## Ag3F8V in C222, no. 21
DFT (r2SCAN) results
average net Bader charge per Ag atom: 0.88 e
average net Bader charge per V atom: 2.52 e
average net Bader charge per F atom: -0.65 e

## Ge4Zr5 in P63/mcm, no. 193
DFT (r2SCAN) results
average net Bader charge per Zr atom: 1.24 e
average net Bader charge per Ge atom: -1.56 e

## BaPtSb in P-6m2, no. 187
r2SCAN+rVV10 results
average net Bader charge per Ba atom: 1.34 e
average net Bader charge per Pt atom: -1.10 e
average net Bader charge per Sb atom: -0.24 e

## Sr5ZnGa4 in P4/mmm
DFT (r2SCAN) results
average net Bader charge per Sr atom: 1.27 e
average net Bader charge per Zn atom: -1.16 e
average net Bader charge per Ga atom: -1.29 e

## P2S8Ti in P-4n2, no. 118
r2SCAN+rVV10 results
average net Bader charge per Ti atom: 1.78 e
average net Bader charge per P atom: 1.64 e
average net Bader charge per S atom: -0.63 e

## Ag4PdSn in C2/m, no. 12
DFT (r2SCAN) results
average net Bader charge per Pd atom: -0.32 e
average net Bader charge per Ag atom: -0.02 e
average net Bader charge per Sn atom: 0.41 e

## AsBaK in P63/mmc, no. 194
r2SCAN+rVV10 results
average net Bader charge per K atom: 0.70 e
average net Bader charge per Ba atom: 1.23 e
average net Bader charge per As atom: -1.93 e

## Al8Ga3Sr3 in Immm, no. 71
DFT (r2SCAN) results
average net Bader charge per Sr atom: 1.27 e
average net Bader charge per Ga atom: -0.82 e
average net Bader charge per Al atom: -0.17 e

## Hg3Tb in P63/mmc, no. 194
DFT (r2SCAN) results
average net Bader charge per Tb atom: 1.63 e
average net Bader charge per Hg atom: -0.54 e

## C17H20N2O in P1, no. 1
r2SCAN+rVV10 results
average net Bader charge per C atom: 0.15 e
average net Bader charge per H atom: 0.06 e
average net Bader charge per O atom: -1.25 e
average net Bader charge per N atom: -1.28 e

## CGeLa2O7 in P-1, no. 2
DFT (r2SCAN) results
average net Bader charge per La atom: 2.27 e
average net Bader charge per Ge atom: 2.42 e
average net Bader charge per C atom: 2.38 e
average net Bader charge per O atom: -1.33 e

## KNaTe2Zn in C2/c, no. 15
r2SCAN+rVV10 results
average net Bader charge per K atom: 0.82 e
average net Bader charge per Na atom: 0.82 e
average net Bader charge per Zn atom: 0.59 e
average net Bader charge per Te atom: -1.11 e

## CsLa2LiSe4 in Cmcm, no. 63
r2SCAN+rVV10 results
average net Bader charge per Cs atom: 0.79 e
average net Bader charge per Li atom: 0.87 e
average net Bader charge per La atom: 1.85 e
average net Bader charge per Se atom: -1.34 e

## Cl6Cs2CuLi in I4/mmm, no. 139
r2SCAN+rVV10 results
average net Bader charge per Cs atom: 0.87 e
average net Bader charge per Li atom: 0.91 e
average net Bader charge per Cu atom: 1.04 e
average net Bader charge per Cl atom: -0.62 e

## SScZr in P4/nmm, no. 129
DFT (r2SCAN) results
average net Bader charge per Sc atom: 1.56 e
average net Bader charge per Zr atom: -0.05 e
average net Bader charge per S atom: -1.52 e

## Cu2CdSiTe2Se2 in Fmm2
r2SCAN+rVV10 results
average net Bader charge per Cu atom: 0.31 e
average net Bader charge per Cd atom: 0.70 e
average net Bader charge per Si atom: 1.44 e
average net Bader charge per Te atom: -0.47 e
average net Bader charge per Se atom: -0.91 e